U3VSb5 (space group P6_3/mcm, hexagonal) was studied in PBE, where its maximum local magnetic moment equals 2.27 Bohr magnetons, its saturation magnetic polarisation Js equals 0.48 T, its absolute value of the spin polarization at EF equals 86 % and its ferromagnetic stabilization energy relative to the lowest competing magnetic order equals 15 meV per magnetic atom.

Within DD-RSH-CAM with spin-orbit coupling, BeIn2S4 (space group Fd-3m) is found to have a calculated band gap Eg of 2.65 eV.